{"formula": "corundum (Al2O3)", "case": "O-C pair (O_i–C_Al), charge +2, spin 1/2, about C1 symmetry, nucleus: Al with 6 O at 1.82 to 2.00 Å, 1.92 Å from the atom with the most spin", "xc": "DFT-HSE06", "spin-up minus spin-down electron count in the atom's Voronoi cell [electrons]": -0.006, "integrated s spin density inside the atomic PAW sphere [electrons]": -0.002, "net p-electron spin within the atom's projector augmented-wave sphere [electrons]": -0.004, "atomic d spin population ρd (PAW sphere) [electrons]": -0.001}
{"formula": "cubic Y2O3", "sg": "Ia-3", "case": "vacancy of Y, charge +2, spin 3/2, on the Y site with 6 O at a mean 2.28 Å, about C2 symmetry, nucleus: Y with 6 O at 2.22 to 2.32 Å, 2.29 Å from the atom with the most spin, mean of 2 alike", "xc": "DD-PBE0 on HSE06 geometries", "remark": "the state is in doubt; the ground state is unsure", "spin-up minus spin-down electron count in the atom's Voronoi cell [electrons]": -0.008}
{"formula": "zinc-blende Si0.5Ge0.5", "case": "vacancy-B pair (V_Si–B_Si), an ordered alloy, charge 0, spin 1/2, about Cs symmetry, nucleus: Ge with 4 Si at 2.40 to 2.41 Å, 4.0 Å from the atom with the most spin, mean of 2 alike", "xc": "PBEsol on HSE06 geometries", "spin-up minus spin-down electron count in the atom's Voronoi cell [electrons]": 0.030}
{"formula": "4H-SiC", "sg": "P63mc", "case": "C on Si's site next to a vacancy of Si, 4H polytype, charge -3, spin 1/2, on the hexagonal site of Si and the quasi-cubic site of Si, about Cs symmetry, nucleus: Si with 4 C at 1.87 to 1.89 Å, 4.64 Å from the atom with the most spin, mean of 2 alike", "xc": "PBEsol on HSE06 geometries", "spin-up minus spin-down electron count in the atom's Voronoi cell [electrons]": 0.008}